r2SCAN gives orthorhombic MgV2S4 (Pnnm) an E_f of -1.26 eV/atom. r2SCAN gives tetragonal YBiV2O8 (I-4) an E_f of -2.69 eV/atom. r2SCAN+rVV10 gives orthorhombic AlNOF4 (Pbcm) an E_f of -2.48 eV/atom. r2SCAN gives LaMg9Pd2 (I41/amd) an E_f of -0.31 eV/atom. r2SCAN predicts that rhombohedral CoAl3O6 (R3) has an E_f of -2.79 eV/atom. r2SCAN gives hexagonal Sc2GeN (P6_3/mmc) an E_f of -1.44 eV/atom. r2SCAN predicts that monoclinic HgZn2Sb3 (P2_1/c) has an E_f of -0.02 eV/atom. r2SCANh gives orthorhombic Bi2O3 (bismuth oxide) (Pbcn) an E_f of -1.20 eV/atom. Measurements on Bi2O3 (monoclinic, P21/c) find a formation enthalpy of -574 kJ/mol (298 K). r2SCAN gives cubic Bi3Re3O11 (Pn-3) an E_f of -1.52 eV/atom. r2SCAN gives ScIn6Sn (P4/mmm) an E_f of -0.14 eV/atom. r2SCAN+U gives monoclinic NiScO3 (P2_1/c) an E_f of -2.43 eV/atom. r2SCAN+rVV10 predicts that orthorhombic Ti3Ru2OsP3 (Pnma) has an E_f of -1.06 eV/atom. HSE06 predicts that LaZnON (R3m) has an E_f of -1.53 eV/atom. r2SCAN predicts that Pb2CdS3 (P-3m1) has an E_f of -0.67 eV/atom. r2SCAN+U predicts that rhombohedral FeGaF6 (R-3) has an E_f of -2.77 eV/atom. r2SCAN gives orthorhombic TcRu (Pmma) an E_f of -0.08 eV/atom.